Computed values

Q: What does r2SCAN+rVV10 give for a surface Ge atom (bonded to 4 Ge; 0.8 Å below the surface's top heavy atom; one of 9 alike) of Ge(111), with one H on each top Ge atom?
A: The Ge-Ge bond distance is 2.44 Å.